optB88-vdW//rev-vdW-DF2 gives the reaction Ni(iPr-dad)2(g) + 2 SiH4(g) → NiSi2(s) + 4 CH3C(CH2)NH2(g) + 2 C2H4(g) + 2 H2(g) (iPr-dad: 1,4-diisopropyl-1,4-diazabutadiene) (remark: this method missed its lab check, putting depositions too far uphill) a reaction energy from total electronic energies of 0.98 eV, a ΔG_rxn (200 °C, each gas at 1 bar) of -3.13 eV, a ΔG_rxn (300 °C, each gas at 1 bar) of -3.98 eV and a ΔG_rxn (400 °C, each gas at 1 bar) of -4.83 eV.
r2SCAN+rVV10//rev-vdW-DF2 predicts that the reaction Rh(Me-amd)(CO)2(g) + N2H4(g) → Rh(s) + 4 HCN(g) + 2 CO(g) + 9/2 H2(g) (Me-amd: N,N'-dimethylacetamidinate) (remark: this method missed its lab check, putting depositions too far uphill) has a reaction energy from total electronic energies of 8.05 eV, a ΔG_rxn (200 °C, each gas at 1 bar) of 1.13 eV, a ΔG_rxn (300 °C, each gas at 1 bar) of -0.03 eV and a ΔG_rxn (400 °C, each gas at 1 bar) of -1.19 eV.
rev-vdW-DF2 predicts that the conversion of gaseous Ru(CH2CHCHCH2)(CO)3 + 4/3 HCHO into solid ruthenium and the gaseous by-products 2 C2H2 + 13/3 CO + 7/3 H2 (remark: this method missed its lab check, putting depositions too far uphill) has a reaction energy from total electronic energies of 7.56 eV, a ΔG_rxn (200 °C, each gas at 1 bar) of 2.51 eV, a ΔG_rxn (300 °C, each gas at 1 bar) of 1.62 eV and a ΔG_rxn (400 °C, each gas at 1 bar) of 0.72 eV.
RPBE//rev-vdW-DF2 gives the reaction 5/2 [Al(CH3)2Cl]2(g) + 1/2 [RhCl3]2(g) + 3 H2(g) → RhAl(s) + 4 Al(CH3)Cl2(g) + 6 CH4(g) (remark: this method missed its lab check, putting depositions too far uphill) a reaction energy from total electronic energies of -8.32 eV, a ΔG_rxn (200 °C, each gas at 1 bar) of -10.53 eV, a ΔG_rxn (300 °C, each gas at 1 bar) of -11.05 eV and a ΔG_rxn (400 °C, each gas at 1 bar) of -11.54 eV.
optB88-vdW//rev-vdW-DF2 gives the reaction [ScI3]2(g) → 2 ScI3(s) (remark: this method missed its lab check, putting depositions too far uphill) a reaction energy from total electronic energies of -3.09 eV, a ΔG_rxn (200 °C, each gas at 1 bar) of -1.95 eV, a ΔG_rxn (300 °C, each gas at 1 bar) of -1.73 eV and a ΔG_rxn (400 °C, each gas at 1 bar) of -1.51 eV.
r2SCAN+rVV10//rev-vdW-DF2 gives the reaction Ir(cod)Cp(g) + 13 NH3(g) → Ir(s) + 13 HCN(g) + 43/2 H2(g) (cod: 1,5-cyclooctadiene) (remark: this method missed its lab check, putting depositions too far uphill) a reaction energy from total electronic energies of 30.56 eV, a ΔG_rxn (200 °C, each gas at 1 bar) of 12.19 eV, a ΔG_rxn (300 °C, each gas at 1 bar) of 9.40 eV and a ΔG_rxn (400 °C, each gas at 1 bar) of 6.55 eV.
rev-vdW-DF2 gives the reaction 1/4 TiSi2(s) + SiH3Cl(g) → 3/2 Si(s) + 1/4 TiCl4(g) + 3/2 H2(g) (remark: this method missed its lab check, putting depositions too far uphill) a reaction energy from total electronic energies of -0.28 eV, a ΔG_rxn (200 °C, each gas at 1 bar) of -0.62 eV, a ΔG_rxn (300 °C, each gas at 1 bar) of -0.68 eV and a ΔG_rxn (400 °C, each gas at 1 bar) of -0.75 eV.
optB88-vdW//rev-vdW-DF2 predicts that the reaction Co(tmeda)Cl2(g) + H2(g) → Co(s) + tmeda(g) + 2 HCl(g) (tmeda: tetramethylethylenediamine) (remark: this method missed its lab check, putting depositions too far uphill) has a reaction energy from total electronic energies of 0.89 eV, a ΔG_rxn (200 °C, each gas at 1 bar) of 0.10 eV, a ΔG_rxn (300 °C, each gas at 1 bar) of -0.04 eV and a ΔG_rxn (400 °C, each gas at 1 bar) of -0.18 eV.
rev-vdW-DF2 gives the reaction Mo(N(CH3)2)4(g) + 8 H2O(g) → Mo(s) + 8 CO(g) + 20 H2(g) + 2 N2(g) (remark: this method missed its lab check, putting depositions too far uphill) a reaction energy from total electronic energies of 16.18 eV, a ΔG_rxn (200 °C, each gas at 1 bar) of -1.07 eV, a ΔG_rxn (300 °C, each gas at 1 bar) of -3.77 eV and a ΔG_rxn (400 °C, each gas at 1 bar) of -6.51 eV.
r2SCAN+rVV10//rev-vdW-DF2 predicts that the reaction MoI4(g) + 3 SiH3N(CH3)2(g) → MoSi2(s) + SiI4(g) + 3 HN(CH3)2(g) + 3 H2(g) (remark: this method missed its lab check, putting depositions too far uphill) has a reaction energy from total electronic energies of -2.47 eV, a ΔG_rxn (200 °C, each gas at 1 bar) of -3.70 eV, a ΔG_rxn (300 °C, each gas at 1 bar) of -3.98 eV and a ΔG_rxn (400 °C, each gas at 1 bar) of -4.25 eV.
RPBE//rev-vdW-DF2 predicts that the reaction Ti(C6H6)2(g) + 2 SiCl4(g) + 4 H2(g) → TiSi2(s) + 2 C6H6(g) + 8 HCl(g) (remark: this method missed its lab check, putting depositions too far uphill) has a reaction energy from total electronic energies of 3.49 eV, a ΔG_rxn (200 °C, each gas at 1 bar) of 1.26 eV, a ΔG_rxn (300 °C, each gas at 1 bar) of 0.80 eV and a ΔG_rxn (400 °C, each gas at 1 bar) of 0.33 eV.
optB88-vdW//rev-vdW-DF2 predicts that the reaction 3 Mo(CO)6(g) + 2 SiHCl3(g) → Mo3Si(s) + SiCl4(g) + 18 CO(g) + 2 HCl(g) (remark: this method missed its lab check, putting depositions too far uphill) has a reaction energy from total electronic energies of 15.73 eV, a ΔG_rxn (200 °C, each gas at 1 bar) of 3.94 eV, a ΔG_rxn (300 °C, each gas at 1 bar) of 1.70 eV and a ΔG_rxn (400 °C, each gas at 1 bar) of -0.51 eV.
rev-vdW-DF2 predicts that the reaction TiBr4(g) + 1/2 Si2Cl6(g) + 7/2 H2(g) → TiSi(s) + 4 HBr(g) + 3 HCl(g) (remark: this method missed its lab check, putting depositions too far uphill) has a reaction energy from total electronic energies of 5.50 eV, a ΔG_rxn (200 °C, each gas at 1 bar) of 4.04 eV, a ΔG_rxn (300 °C, each gas at 1 bar) of 3.75 eV and a ΔG_rxn (400 °C, each gas at 1 bar) of 3.46 eV.
optB88-vdW//rev-vdW-DF2 gives the reaction PtF6(g) + 3 H2(g) → Pt(s) + 6 HF(g) (remark: this method missed its lab check, putting depositions too far uphill) a reaction energy from total electronic energies of -8.26 eV, a ΔG_rxn (200 °C, each gas at 1 bar) of -9.39 eV, a ΔG_rxn (300 °C, each gas at 1 bar) of -9.70 eV and a ΔG_rxn (400 °C, each gas at 1 bar) of -10.01 eV.
r2SCAN+rVV10//rev-vdW-DF2 predicts that the reaction Pt(CH3)3Cp(g) + 1/2 Si2H6(g) → PtSi(s) + CpH(g) + 3/2 C2H4(g) + 5/2 H2(g) (remark: this method missed its lab check, putting depositions too far uphill) has a reaction energy from total electronic energies of -1.19 eV, a ΔG_rxn (200 °C, each gas at 1 bar) of -3.49 eV, a ΔG_rxn (300 °C, each gas at 1 bar) of -3.90 eV and a ΔG_rxn (400 °C, each gas at 1 bar) of -4.31 eV.
rev-vdW-DF2 gives the reaction 13/6 [Al(N(CH3)2)3]2(g) + TiBr4(g) → Al3Ti(s) + 4/3 AlBr3(g) + 13 CH3NCH2(g) + 13/2 H2(g) (remark: this method missed its lab check, putting depositions too far uphill) a reaction energy from total electronic energies of 22.23 eV, a ΔG_rxn (200 °C, each gas at 1 bar) of 6.58 eV, a ΔG_rxn (300 °C, each gas at 1 bar) of 3.84 eV and a ΔG_rxn (400 °C, each gas at 1 bar) of 1.09 eV.